Calculated properties

the aqueous cleavage of the Ti-O bond of Ti(OH)3-OSi(OH)3 (a cluster model of a silicate of Ti) by H3PO4 (3 further explicit waters, etchant at 1 mol/L, a path on which the metal first binds the new group) was studied in PBE0-D3(BJ)/SMD//B3LYP-D4 (remark: this method missed its lab check; the metal has fewer neighbors than in many solids, so may react far more easily than its film; the metal may hold too few waters; ωB97M-V's barriers on metals are below measured ones; forms with a further bridge, which can be much lower, were left out), where its Gibbs free energy barrier at 25 °C (largest rise from the reactants or any preceding minimum) equals 45.1 kJ/mol. Within ωB97M-V/SMD//B3LYP-D4, Si-Ge bond breaking by HF$_2$⁻(aq) in SiGe modeled as a Si(SiH$_3$)$_2$(OH)-GeH$_3$ cluster (3 further explicit waters, etchant at 1 mol/L, associative path) (remark: this method missed its lab check; ωB97M-V's barriers for Ge and SiGe are far above those from measured etch rates) is found to have a Gibbs free energy barrier at 25 °C (largest rise from the reactants or any preceding minimum) of 49.3 kJ/mol, a log10 of the per-bond transition state theory rate in s⁻¹ at 25 °C in 1 M etchant of 4.2 and a log10 k$_{Eyring}$ (second order, per bond, k in L mol⁻¹ s⁻¹, dilute limit, 25 °C) of 4.2. Within ωB97M-V/SMD//B3LYP-D4, Si-Ge bond oxidation in SiGe (modeled as a Si(GeH$_3$)(SiH$_3$)(OH)-GeH$_3$ cluster) by peracetic acid (PAA) in aqueous solution (3 further explicit waters, etchant at 1 mol/L, multistep oxidation) (remark: this method missed its lab check; ωB97M-V's barriers for Ge and SiGe are far above those from measured etch rates) is found to have a Gibbs free energy barrier at 25 °C (largest rise from the reactants or any preceding minimum) of 87.5 kJ/mol, a log10 of the per-bond transition state theory rate in s⁻¹ at 25 °C in 1 M etchant of -2.5 and a log10 k$_{Eyring}$ (second order, per bond, k in L mol⁻¹ s⁻¹, dilute limit, 25 °C) of -2.5. the aqueous cleavage of the Si-As bond of SiH2(OH)-AsH2 (a cluster model of arsenic-doped silicon) by F⁻ with NH4⁺ (3 further explicit waters, etchant at 1 mol/L, its parts already together, associative path) was studied in ωB97M-V/C-PCM//B3LYP-D4 (remark: this method missed its lab check), where its Gibbs free energy barrier at 25 °C (largest rise from the reactants or any preceding minimum) equals 38.4 kJ/mol and its log10 of the reaction rate per bond in 1/s from the Eyring equation at 25 °C with the preassociated etchant complex at 1 M equals 6.1. Within LC-ωPBE-D3(BJ)/SMD//B3LYP-D4, the wet-etch step in which H$_3$PO$_4$ in water breaks the Si-O bond of the SiO$_2$ cluster model SiF$_3$-OSi(OH)$_3$ (2 further explicit waters, etchant at 1 mol/L, associative path) (remark: this method missed its lab check; a lower path may exist) is found to have a Gibbs free energy barrier at 25 °C (largest rise from the reactants or any preceding minimum) of 45.9 kJ/mol and a log10 of the per-bond transition state theory rate in s⁻¹ at 25 °C in 1 M etchant of 4.8. NH$_3$-promoted hydrolytic cleavage of the Si–O bond of Si(NH$_2$)(OH)$_2$-OSiH$_3$ (a cluster representing silicon oxynitride) in water (3 further explicit waters, etchant at 1 mol/L, an alternative to the lowest path found, associative path) was studied in PBE0-D3(BJ)/SMD//B3LYP-D4 (remark: this method missed its lab check), where its Gibbs free energy barrier at 25 °C (largest rise from the reactants or any preceding minimum) equals 55.8 kJ/mol. Within PBE0-D3(BJ)/SMD//B3LYP-D4, Si nitride Si-N scission by H$_3$PO$_4$ (Si(OH)$_3$-NHSiH$_3$ cluster, aqueous phase) (6 further explicit waters, etchant at 1 mol/L, associative path) (remark: this method missed its lab check; ωB97M-V's Si-N barriers are far below those from measured etch rates) is found to have a Gibbs free energy barrier at 25 °C (largest rise from the reactants or any preceding minimum) of 38.4 kJ/mol and a log10 of the per-bond transition state theory rate in s⁻¹ at 25 °C in 1 M etchant of 6.1. Within r2SCAN-D4/SMD//B3LYP-D4, the cleavage of the Si–Si bond in the Si cluster model Si(SiH$_3$)(OH)$_2$-SiH$_3$ by aqueous HF$_2$⁻ (6 further explicit waters, etchant at 1 mol/L, associative path) (remark: this method missed its lab check) is found to have a Gibbs free energy barrier at 25 °C (largest rise from the reactants or any preceding minimum) of 53.3 kJ/mol and a log10 of the per-bond transition state theory rate in s⁻¹ at 25 °C in 1 M etchant of 3.5. Within ωB97M-V/SMD//B3LYP-D4, the oxidation of the Si-Si bond of SiH-Si by H$_2$O$_2$ with NH$_3$ in water, at a corner of a ten-atom silicon cage capped with H as on a (111) face (cluster model) (3 further explicit waters, etchant at 1 mol/L, its parts already together, an alternative to the lowest path found, multistep oxidation) (remark: this method missed its lab check) is found to have a Gibbs free energy barrier at 25 °C (largest rise from the reactants or any preceding minimum) of 91.1 kJ/mol. Within LC-ωPBE-D3(BJ)/SMD//B3LYP-D4, the cleavage of the Zn–O bond of the Zn(OH)(H$_2$O)$_2$–OZn(OH)(H$_2$O)$_2$ cluster by HCl in aqueous solution (model of In, Ga, Zn or Sn oxide, e.g. IGZO or ITO) (3 further explicit waters, etchant at 1 mol/L, its parts already together, a path on which the metal first binds the new group) (remark: this method missed its lab check; the metal has fewer neighbors than in many solids, so may react far more easily than its film; the metal may hold too few waters; ωB97M-V's barriers on metals are below measured ones; forms with a further bridge, which can be much lower, were left out) is found to have a Gibbs free energy barrier at 25 °C (largest rise from the reactants or any preceding minimum) of 42.9 kJ/mol and a log10 of the reaction rate per bond in 1/s from the Eyring equation at 25 °C with the preassociated etchant complex at 1 M of 5.3. Within LC-ωPBE-D3(BJ)/SMD//B3LYP-D4, aqueous Ge–O bond hydrolysis in the SiGe oxide cluster model Ge(OH)F$_2$-OSiH$_3$ (3 further explicit waters, in pure water, a second alternative to the lowest path found, associative path) (remark: this method missed its lab check; rough, as a constrained structure stands in for a saddle) is found to have a Gibbs free energy barrier at 25 °C (largest rise from the reactants or any preceding minimum) of 33.5 kJ/mol. Within PBE0-D3(BJ)/SMD//B3LYP-D4, hydrolytic cleavage of the Si-O linkage of Si(CH$_2$OH)(OH)$_2$-OSiH$_3$ in neutral water (cluster model, low-k film or silane monolayer) (3 further explicit waters, in pure water, associative path) (remark: this method missed its lab check) is found to have a Gibbs free energy barrier at 25 °C (largest rise from the reactants or any preceding minimum) of 73.6 kJ/mol and a decadic logarithm of the Eyring–Polanyi rate per bond in s⁻¹ at 25 °C in neat water of -0.1. the aqueous cleavage of the Si-As bond of SiH2(OH)-AsH2 (a cluster model of arsenic-doped silicon) by water (helped by NH3) (3 further explicit waters, etchant at 1 mol/L, associative path) was studied in LC-ωPBE-D3(BJ)/SMD//B3LYP-D4 (remark: this method missed its lab check), where its Gibbs free energy barrier at 25 °C (largest rise from the reactants or any preceding minimum) equals 46.6 kJ/mol and its log10 of the per-bond transition state theory rate in s⁻¹ at 25 °C in 1 M etchant equals 4.6. Within ωB97M-V/C-PCM//B3LYP-D4, Si–H bond cleavage by water, assisted by aqueous H$_3$PO$_4$, in Si(SiH$_3$)$_2$F-H (a cluster model of Si) (3 further explicit waters, etchant at 1 mol/L, associative path) (remark: this method missed its lab check) is found to have a Gibbs free energy barrier at 25 °C (largest rise from the reactants or any preceding minimum) of 91.0 kJ/mol and a log10 of the per-bond transition state theory rate in s⁻¹ at 25 °C in 1 M etchant of -3.2. the aqueous cleavage of the Ti-N bond of Ti(OOH)(OH)2-NHTi(OH)3 (a cluster model of titanium nitride in peroxide) by HO2⁻ (keeping its O-O bond) (3 further explicit waters, etchant at 1 mol/L, a path on which the metal first binds the new group) was studied in LC-ωPBE-D3(BJ)/SMD//B3LYP-D4 (remark: this method missed its lab check; the metal has fewer neighbors than in many solids, so may react far more easily than its film; the metal may hold too few waters; ωB97M-V's barriers on metals are below measured ones; forms with a further bridge, which can be much lower, were left out), where its Gibbs free energy barrier at 25 °C (largest rise from the reactants or any preceding minimum) equals 47.3 kJ/mol and its log10 of the per-bond transition state theory rate in s⁻¹ at 25 °C in 1 M etchant equals 4.5. Within ωB97M-V/C-PCM//B3LYP-D4, the reaction in which H$_2$O$_2$ oxidizes the Si-Si bond of the silicon model cluster SiH(SiH$_3$)$_2$-SiH$_3$ in water (no further explicit waters, etchant at 1 mol/L, one-step oxidation) (remark: this method missed its lab check) is found to have a Gibbs free energy barrier at 25 °C (largest rise from the reactants or any preceding minimum) of 169.1 kJ/mol and a log10 of the per-bond transition state theory rate in s⁻¹ at 25 °C in 1 M etchant of -16.8.